{"formula": "anatase TiO2", "sg": "I4_1/amd, #141", "case": "Ni_{Ti} center, charge 0, atom: Ti with 6 O at 1.91 to 2.01 Å, 3.0 Å from the defect", "xc": "HSE06 ΔSCF on r2SCAN geometries", "remark": "such values missed their lab check, which had only other elements; metastable, as the same atoms form a lower defect", "ΔEB(Ti 2p) relative to the perfect crystal [eV]": -0.06}
{"formula": "hafnon (HfSiO4)", "case": "Ni_{Hf} center, charge -2, spin 1, about C2v symmetry, nucleus: Ni with 6 O at 2.07 to 2.20 Å, part of the defect and with the most spin", "xc": "r2SCAN on HSE06 geometries", "remark": "transition-metal guests' couplings missed their lab check; the orbital term is left out, and may be large", "⁶¹Ni anisotropic hyperfine interaction constant b (A∥ = a + 2b) [MHz]": 4.04}
{"formula": "gaseous Mo(CO)5(py)⁻", "case": "doublet, anion of: pentacarbonyl(pyridine)molybdenum", "xc": "ωB97X-D3(BJ)", "net atomic charge of molybdenum in the Hirshfeld scheme [e]": 0.24, "lowest CO ligand charge (Hirshfeld) [e]": -0.25, "most positive Hirshfeld charge on a single CO ligand [e]": -0.10, "Hirshfeld partial charge on the C5H5N ligand [e]": -0.59, "Mo Hirshfeld spin population": -0.01, "minimum Hirshfeld spin population of an individual coordinated CO": 0.01}
{"formula": "GaAs(110) surface without adsorbates", "case": "reaction Te (adatom) + As (top layer) → Te (top layer) + As (adatom) (an adatom's exchange into the top layer), periodic surface cell, 1.35 nm²", "xc": "transition-state theory on rev-vdW-DF2//r2SCAN+rVV10", "remark": "not checked against measurements", "log₁₀ of the first-order rate constant for barrier crossing at 400 °C, in s⁻¹": 7.3, "log₁₀ of the first-order rate constant for barrier crossing at 550 °C, in s⁻¹": 8.3, "log₁₀ of the first-order rate constant for barrier crossing at 700 °C, in s⁻¹": 9.0}